DFT results

BaCuGeO [P4/nmm] / r2SCAN+rVV10 / density: 6.57 g/cm³ / energy above competing phases: 71 meV/atom / cohesive energy: 4.71 eV/atom / states at Fermi level: 0.17 per eV per atom